Computed values

rev-vdW-DF2 gives surface-bound SiBr3 on silicon-terminated TaSi2(10-12) a shortest adsorbate-to-substrate Si–Ta bond distance of 2.57 Å, a shortest adsorbate-to-substrate Br–Ta bond distance of 2.96 Å and a longest intra-adsorbate Br-Si bond length of 2.45 Å.